NiGa2 (Fm-3m) by DFT (r2SCAN) → nearest neighbours (Ni–Ga) 2.44 Å
HfTi₄Al (Cmmm) by DFT (r2SCAN) → unscreened plasma energy of free electrons 2.62 eV, least unscreened plasma energy over polarisations 2.49 eV, lowest plasmon 17.03 eV, plasmonic quality −ε1/ε2 at 633 nm 0.14, sunlight absorbed by an opaque piece 39 %, daylight through a 10 nm film 21 %
C14H18CuMo4N10O13 (P-1) by r2SCAN+rVV10 → mean Bader basin volume (Cu) 9.2 Å³, mean Bader basin volume (Mo) 9.8 Å³, mean Bader basin volume (C) 8.7 Å³, mean Bader basin volume (O) 16.1 Å³, mean Bader basin volume (N) 12.6 Å³, mean Bader basin volume (H) 5.3 Å³
Nb3AlC (Cmcm) by DFT (r2SCAN) → absorption of a small sphere in water (400 to 700 nm) 13 μm²/μm³, absorption of a small sphere in water (700 to 1350 nm) 4.6 μm²/μm³